Simulation summary

## monoclinic SnIrS₄ in C2/m
r2SCAN+rVV10 results
density ρ: 5.31 g/cc
ΔE vs. competing phases: 43 meV/atom
cohesive energy per atom: 4.38 eV atom⁻¹

## monoclinic CuHgO₂ in C2/m
r2SCAN+U results
magnetic moment: 0.0 μB/atom